Computed values

crystal  space group  theory  calculated widest gap near the Fermi level [eV]  calculated gap between filled and empty levels [eV]
Na3Ba3PBi2  P31m  r2SCAN  0.853  0.853